Simulation summary

vdW-DF run on (111)-oriented L12 Fe3Ni surface, t_film = 4.0 Å finished: electron work function = 4.6 eV
PBE run on InGaAl2O6 (space group Cm), neutral In-on-Al antisite (6-fold site), 30-atom cell finished: average nearest-neighbor outward relaxation at the defect site = 0.182 Å, maximum atomic displacement in the host lattice = 0.243 Å